Calculated properties

Within HSE, BaLaGa2Ge2 (P-3m1) (remark: doubtful: it includes the strain energy of another functional's geometry) is found to have a formation energy of -0.70 eV atom⁻¹. Within GGA-PBEsol, WRuRhPt (Pmmm) (remark: without LO-TO splitting) is found to have a highest phonon wavenumber at q = 0 (without LO–TO splitting) of 211 cm-1. Within HLE16, SrY2F8 (C2/m) (remark: doubtful) is found to have a reciprocal of the direction-averaged inverse hole effective mass of 5.192 mₑ. lithium yttrium fluoride (P4/mmm) was studied in DFT-LDA (remark: doubtful: the cell is unstable against strain in DFT), where its c11 equals 190.4 GPa, its c12 equals 84.87 GPa, its c13 equals 29.42 GPa, its c33 equals 170.0 GPa and its c44 equals -34.94 GPa. Ti2Pt2GeSi (P-4m2) was studied in HSE (remark: doubtful), where its electron band mass equals 0.60 mₑ. ZrAuAl (P63/mmc) (-3% uniaxial strain along [11-20]) was studied in r²SCAN, where its average DOS within approximately ±0.2 eV of the Fermi level equals 0.510 states/eV per atom, its strain energy equals 9.363 meV per atom and its uniaxial stress (tension positive) equals -5.863 GPa. Within HSE, KCdSbCl6 (P312) (-1% biaxial strain in the (0001) plane) (remark: without LO-TO splitting) is found to have a highest phonon wavenumber at q = 0 (without LO–TO splitting) of 252 cm-1. Within SOGGA, SrMn2Bi2 (I4/mmm) (at 0.5 GPa) is found to have a magnetic moment per atom of 0.00 μ_B/atom.